- VTaO5 (space group P2/m): GGA-PBE average distance from V to its 5 nearest neighbors 1.826 angstrom
- Ta2VNbO10 (space group Amm2): GGA-PBE average distance from V to its 5 nearest neighbors 1.833 angstrom